Computed values

HSE06 on r2SCAN geometries predicts that an O atom (bonded to 2 Ga and 1 Zn; 3.24 Å from the defect) at interstitial H (charge +1; as a hydroxyl; nearest metals Zn at 2.6 Å, In at 2.6 Å, In at 2.7 Å, Ga at 3.3 Å and Ga at 3.6 Å) in reduced-density amorphous InGaZnO4 (ρ = 4.75 g cm⁻³) (remark: such values missed their lab check; a learned potential made the glass; includes a lasting rearrangement of the glass) has a quadrupole coupling C_Q of ¹⁷O of 6.05 MHz.